Computed values

According to LAK on r2SCAN geometries, an O atom (bonded to 1 In and 2 Ga; 3.43 Å from the defect) at interstitial H (charge +1; as a hydroxyl; nearest metals Ga at 2.5 Å, Zn at 2.5 Å, Zn at 2.7 Å, Ga at 2.8 Å and Ga at 3.0 Å) in glassy InGaZnO4 (remark: such values missed their lab check; a learned potential made the glass; includes a lasting rearrangement of the glass) has a quadrupole coupling C_Q of ¹⁷O of 5.38 MHz.
According to ωB97M-V//ωB97X-D3(BJ), the reaction of Ir(CH2CHCH2)(CO)3 with N2H4 to form Ir(NH2NH)(CO)3 and CH3CHCH2 in the gas phase has a Eckart tunneling factor at the highest transition state (100 °C) of 3.8, a Eckart tunneling factor at the highest transition state (200 °C) of 2.2, a Eckart tunneling factor at the highest transition state (300 °C) of 1.7 and a Eckart tunneling factor at the highest transition state (400 °C) of 1.5.
At the RPBE//rev-vdW-DF2 level, the reaction CF3CO* → CF2CO* + F* on Rh(211) shows an activation barrier from the adsorbed reactant of 1.29 eV.
At the RPBE-D3//r2SCAN+rVV10 level, imidazole adsorbed on Si0.5Ge0.5(100)-(2×1), with one H on each dimer atom (coverage 0.82 per nm², intact) (remark: not checked against measurements; one random arrangement of the alloy) shows an adsorption energy (negative if bound) of -0.32 eV.
At the r2SCAN+rVV10 with HSE06 band edges level, a substitutional B impurity at the S site (BS) in 3R-moly disulfide (Wyckoff 3a site with 3 Mo neighbours, mean distance 2.40 Å, under the most favourable growth conditions, Δμ_B = -0.2 eV and Δμ_S = -1 eV relative to the elemental phases) (remark: not checked against measurements) shows a formation energy with Fermi level at valence band top (charge -1) of 3.41 eV and a formation energy with Fermi level in mid gap of 2.69 eV.
According to r2SCAN+rVV10//rev-vdW-DF2, solid C3H9Cl3N2Si (SMILES CN(C)N(C)[Si](Cl)(Cl)Cl) (crystal of discrete molecules packed in P21/c, 4 f.u. in the primitive cell) (remark: the same calculation in rev-vdW-DF2 missed its lab check on differences between like compounds; melting and decomposition are ignored) has a log10 of the vapor pressure in Pa (-25 °C) of -1.2, a log10 of the vapor pressure in Pa (25 °C) of 1.5, a log10 of the vapor pressure in Pa (75 °C) of 3.5 and a sublimation temperature at a vapor pressure of 1 Torr of 311 K.
According to PBEsol on r2SCAN geometries, an interstitial metal atom, Sr, in organosilicate low-k dielectric (SiCOH) with [CH3]/[Si] = 2/3 (charge q = +2, average of all cells) (remark: not checked against measurements; the glass is a bond-switching model) has a barrier to migrate 10 Å from its lowest site of 1.57 eV.
At the optB88-vdW//rev-vdW-DF2 level, Cl loss from adsorbed MoO(NH)(OH)Cl2 to give MoO(NH)(OH)Cl* and Cl* on β-Mo2N(001) with Mo/N termination (remark: the same calculation in rev-vdW-DF2 missed its lab check) shows an activation barrier from the adsorbed reactant of 0.05 eV.